crystal & space group & functional & result \\
\hline
Ca2BiF2 & I4/mmm & r2SCAN & theoretical density 5.36 g/cm3; energy above the convex hull of competing phases -10 meV atom⁻¹; crystal binding energy relative to isolated atoms 4.58 eV per atom; density of states at the Fermi level 0.12 per eV per atom \\
RbTlSe₃ & Cmc2₁, no. 36 & HSE06 & computed bandgap 1.2 eV \\
chalcopyrite silver indium sulfide & - & the study of doping limits (r2SCAN, against HSE06's band edges) & n-type Fermi-level pinning position below the conduction band edge -0.18 eV; p-type pinning level E_pin − E_VBM 0.08 eV \\
CaNiO3 & P63/mmc & r2SCAN+U & theoretical density 4.47 g/cm3; energy above the convex hull of competing phases 82 meV atom⁻¹ \\